W on Ga's site near the interface of amorphous Al2O3 on amorphous InGa3Zn2O8, 6.3 Å into the amorphous InGa3Zn2O8 from interface 1 by TASK (remark: one site in one model; the glass itself may hold the carrier; the same calculation in HSE06 missed its lab check) => transition level above valence band of amorphous InGa3Zn2O8 (+2/+1) 2.53 eV
V_O near the a-HfO₂/a-InGa₃Zn₂O₈ interface, d = 0.7 Å from interface 2 into a-InGa₃Zn₂O₈, first shell 1 Ga / 1 Hf / 1 Zn by TASK (remark: one site in one model; one charge is only metastable; the glass itself may hold the carrier; not converged with the cell's size; a lower structure may be missing; the same calculation in HSE06 missed its lab check) => transition level above valence band of amorphous InGa3Zn2O8 (+2/+1) 3.66 eV, transition level above valence band of amorphous InGa3Zn2O8 (+2/0) 2.87 eV